Simulation summary

Within r2SCAN+rVV10, W$_2$Nb$_2$S$_7$Se in P3m1 (remark: doubtful: it includes the strain energy of another functional's geometry) is found to have a ΔH$_f$ of -1.06 eV/atom.

Within DFT (PBEsol), Co$_3$Sr$_2$BaO$_6$ in C2 is found to have a ΔH$_f$ of -1.73 eV/atom.